Fe6Ga2Al (C2/m) by r2SCAN meta-GGA => lowest antisite pair formation energy 0.01 eV
Cu3AsS4 (Pmn21) by r2SCAN meta-GGA => lowest antisite pair formation energy 1.97 eV
Mo6Co7 μ phase by r2SCAN meta-GGA => lowest antisite pair formation energy 0.65 eV
Nd2GaTe (Cmcm, No. 63) by r2SCAN meta-GGA => lowest antisite pair formation energy 0.56 eV
defect chalcopyrite HgIn2Se4 by r2SCAN+rVV10 => lowest antisite pair formation energy 0.22 eV
Fe2GeO5 (P-1, No. 2) by r2SCAN meta-GGA => lowest antisite pair formation energy 0.33 eV
Cu3SiSe4 (I-42m) by r2SCAN meta-GGA => lowest antisite pair formation energy 1.08 eV
Y4Cu3Bi8 (P-4m2) by r2SCAN+rVV10 (remark: another defect is cheaper) => lowest antisite pair formation energy 2.19 eV